SiO2 (amorphous, surface OH: 4.1 nm⁻²), band of the Si-O stretch of OH bonded to Si (mixed with the bend of OH bonded to Si; motion of the slab's own bonds; the higher in wavenumber of 2 such; one mode per cell) at the reacting site before the step O-H* + SiMe3(NEt2) → O-SiMe2(NEt2)* + CH4, cell covering 1.5 square nanometres | r2SCAN+rVV10 (remark: such values missed their lab check in r2SCAN+rVV10; one small patch, and a learned potential made the glass) | harmonic wavenumber 1063 cm-1